Calculated properties

Task: estimate the DFT-HSE06 result for H_i defect in amorphous In-Si-Zn oxide, cation ratio In:Si:Zn = 3:1:2 (4 sites averaged, each with 2 In about it, Fermi level at E<sub>C</sub>, relative to ½H<sub>2</sub>) (remark: a learned potential made the glass; not checked against measurements).
Answer: DFE in charge state -1 (hydride only in charge state -1) 0.66 eV